Simulation summary

With TASK, we obtain for N_O near the Al2O3/Al0.25Ga0.75N(0001) interface (Al0.25Ga0.75N(0001)/a-Al2O3, Ga face, interface 1, 2.8 Å into a-Al2O3, site coordinated by 4 Al) (remark: one site in one model; shallow levels aren't counted; includes a wider rearrangement of the stack; its depth differs with its charge) a stable charge with the Fermi level at the VBM of Al0.25Ga0.75N of 2 e and a stable charge with the Fermi level at the CBM of Al0.25Ga0.75N of -1 e.

With hybrid DFT (HSE06), we obtain for V_O near the SiO2/Al0.25Ga0.75N interface on the polar faces of Al0.25Ga0.75N (d = 1.0 Å into a-SiO2 from the metal-polar (0001) Al0.25Ga0.75N interface (#1), site coordinated by 1 Al and 1 Si) (remark: one site in one model; shallow levels aren't counted; includes a wider rearrangement of the stack) a stable charge with the Fermi level at the VBM of Al0.25Ga0.75N of 2 e and a stable charge with the Fermi level at the CBM of Al0.25Ga0.75N of 0.00 e.